Simulation summary

| Formula | Space group | System | Method | Remark | Result |
|---|---|---|---|---|---|
| In4GaAl2As7 | R3m | - | PBE | - | E_form -0.30 eV per atom |
| Mo3ReS8 | P-6m2 | - | PBE+D3(BJ) | - | lattice parameter a 3.144 Å; c 23.97 Å; ρ 5.911 g/cm^3; average nearest-neighbour interatomic distance 2.398 Å; minimum first-shell coordination distance d_min of S 2.396 Å; distance from S to its farthest first-shell neighbor 2.400 Å |
| Cs2PbSe3 | C2/m | on the lattice of Cs2SnSe3 | PBE0 | - | computed Eg 2.55 eV |
| NbZrCrN3 | P3m1 | - | MACE-MPA-0 (machine-learned potential) | - | E_form -1.02 eV per atom |
| AlN | Fm-3m | -1.5% biaxial strain in the (110) plane | MEAM (force field) | - | strain energy 8.552 meV atom⁻¹; mean in-plane stress (negative in compression) -11.10 GPa |
| ordered In0.5Ga0.5As0.5P0.5 | Cm | -2% biaxial strain in the (010) plane | PBEsol | - | average volume per atom 23.4 Å³ per atom |
| CdSn5S6 | Pm | - | rVV10 | - | average electron effective mass 0.34 mₑ |
| In2GaSe2S | - | nanosheet, +1.5% uniaxial strain along a shortest lattice vector, other dimensions held | PBEsol | - | computed direct band gap 1.540 eV |
| AlGe2TaO6 | P4/mmm | on the lattice of ScGe2TaO6 | PBE | - | computed Eg 0.81 eV |
| Nb3Se4 | - | sheet | PBE | - | density of states N(E) averaged over approximately EF ± 0.2 eV 0.665 states/eV per atom |
| MoTe2 | - | nanosheet, -0.5% biaxial strain in its plane | LDA | without LO-TO splitting | highest phonon wavenumber at q = 0 (without LO–TO splitting) 296 cm^-1 |
| SnSi5C6 | P3m1 | +3% uniaxial strain along [11-20], other dimensions held | HSE06@PBE | - | computed direct band gap 3.474 eV |
| B1 HfN | - | - | LDA | - | density of states N(E) averaged over approximately EF ± 0.2 eV 0.296 states/eV per atom; average band velocity magnitude at EF 11.11 10⁵ m/s |
| Hf2ZrSnO8 | R3m | - | RPBE | doubtful: it includes the strain energy of another functional's geometry | E_form -2.72 eV per atom |
| ordered Hf0.25Ti0.75S2 | I-42m | - | AM05 | doubtful: the gap is so narrow that the bands may be inverted | average electron effective mass 0.22 mₑ |
| ordered CuAl0.5Ga0.5Se2 | P-3m1 | - | LDA | - | computed direct band gap 0.526 eV |